{"compound": "hexagonal HgPb3Sn2", "space_group": "P-62m, hexagonal", "method": "r²SCAN", "cell volume per atom [Å³/atom]": 28.9}